First-principles data

RPBE gives CdHgSeTe [R3m] a bulk modulus of 36 GPa.
DFT-LDA predicts that SbGa3Al2N6 [Cm] (remark: doubtful: it includes the strain energy of another functional's geometry) has a formation energy of -0.70 eV per atom.
rev-vdW-DF2 gives Ge2SSe [P21/m] ((001) plane strained biaxially by +3.6%) an electron effective mass of 0.28 electron masses.
DFT (PBEsol) predicts that NbMnP2 [P-3m1] (keeping the MnVP2 lattice) has a density of states within about 0.2 eV of the Fermi level of 0.562 states/eV per atom, a mean Fermi velocity of 3.287 10⁵ m/s, a spin polarisation near the Fermi level of 2.09 % and a largest spin moment on one atom of 1.283 μB.
DFT (PBEsol) predicts that ScCsRb2F6 [I4/m] (+2.4% (110) biaxial strain, out-of-plane dimension fixed) has an electron effective mass of 0.52 electron masses.
DFT (PBE) gives a sheet of As2S3 (keeping the As2Se3 lattice) a theoretical smallest direct gap of 0.787 eV.
GLLB-SC gives CuSbOSe [R3m] (pressurized to 8 GPa) a theoretical band gap of 1.01 eV.
DFT (r2SCAN) predicts that MoCrCN [P-6m2] has a density of states within about 0.2 eV of the Fermi level of 0.375 states/eV per atom.
DFT (PBE) predicts that NiPt2Rh [P3m1] has a magnetic moment of 0.52 μB per atom.
DFT (PBE) gives Al2CoTi [R3m] a resistivity times mean free path, ρλ (along c) of 11.01 10⁻¹⁶ Ω m².
DFT (PBE) predicts that Sn2PbZn3P6 [P-4m2] ((100) plane strained biaxially by -2.4%) has a lattice constant c of 16.68 Å, a density of 4.993 g/cm³, a mean distance to the nearest neighbour of 2.413 Å, a shortest distance from Pb to its first shell of neighbours of 2.594 Å, a longest distance from Pb to its first shell of neighbours of 2.611 Å and a strain normal to the (100) plane of 1.641 %.
GFN1-xTB (tight binding) gives SiGe [P3m1] (uniaxially strained by +1% along [0001]) a theoretical smallest direct gap of 0.640 eV.